Computed values

CrNi₂Ga in P4/mmm, no. 123
functional: DFT-LDA
frequency of the lowest Γ-point optical mode (negative values denote imaginary frequencies): 162.5 cm⁻¹

CaV₃O₈ in C2/m, no. 12
functional: SevenNet-0 (machine-learned potential)
frequency of the lowest Γ-point optical mode (negative values denote imaginary frequencies): -92.69 cm⁻¹

Ag₂Cu₅ in R3̄m, no. 166
functional: EAM (force field)
frequency of the lowest Γ-point optical mode (negative values denote imaginary frequencies): 41.08 cm⁻¹

Ag2Zn2F7 in C2/m
functional: GGA-PBEsol
frequency of the lowest Γ-point optical mode (negative values denote imaginary frequencies): 56.12 cm⁻¹